First-principles data

Q: What does r2SCAN give for a S atom occupying an O lattice site in pyrite-type RuO2 (1 in 32)?
A: The mean density of states in a window of roughly ±0.4 eV centred on EF is 0.522 states/eV per atom.

Task: estimate the mBEEF result for a neutral As vacancy defect (site 1 of 2) in Ga4N3As (Pm, no. 6) (32-atom cell).
Answer: mean density of states in a window of roughly ±0.4 eV centred on EF 0.065 states/eV per atom